Computed values

RbK3C4O4 in Amm2 / HSE06 / V/N 17.4 Å³/atom
Ge9S9AsSe8, nanosheet, two solute atoms near each other / r2SCAN (remark: doubtful: the cell's symmetry or starting geometry may have kept it from a lower structure) / binding energy E_b of the defect pair (negative for attraction) -1.970 eV
Au2Sn2Sb in Cmc2_1 / PET-OMAD-S (machine-learned potential) / bulk modulus B 60 GPa
AuCu2InSn4 in P-3m1 / PET-OMAD-S (machine-learned potential) / elastic modulus C44 25.26 GPa / ν_H 0.356 / isotropic aggregate V_P 3.308 km s⁻¹ / polycrystalline shear wave velocity 1.565 km s⁻¹ / elastic Debye temperature θ_D 188.5 K
NiNbGe2(101) surface in P4/nmm, 10.1-Å-thick slab / HSE12s (remark: doubtful: it includes the strain energy of another functional's geometry) / surface energy 1.89 J/m2
Zr6FeAl2 in P-62m, neutral Al antisite on the Zr site (14-fold site), 27 atoms per supercell / PBEsol / maximum atomic displacement in the host lattice 0.044 Å
Sc3Pd2Cu in P-3m1, (10-10) surface, 4.0 Å film / r2SCAN+SOC / computed VBM–CBM gap 0.00 eV
La2Rh3PtP4 in C222, substitutional Fe on the Rh site (4-fold site), 1 of 9 replaced / PBEsol / cell length a 5.904 Å / b 5.930 Å / c-axis lattice parameter 9.502 Å / mean distance between the dopant and its 4 nearest neighbours 2.366 Å / per-atom volume change ΔV/V_0 -0.411 %
MnCo2Ga3 in P4/mmm, (110) surface, 7.8 Å film / PBEsol+DMFT / computed VBM–CBM gap 0.00 eV
orthorhombic perovskite ZnGeO3, substitutional Co on the Ge site, 1 of 8 replaced / r2SCAN (remark: doubtful: the run may have ended in a false, metastable or unconverged electronic or spin state) / total magnetic moment per cell 5 μB / largest single-site spin moment (m_max) 3.200 μB
Ce2N2Se in P-3m1, (10-11) surface, 6.1 Å film / PBEsol / surface energy 1.28 J/m2
Mg8Sb3AsN2 in Amm2 / r2SCAN+D4 / mean density of states in a window of roughly ±0.4 eV centred on E_F 0.389 states/eV per atom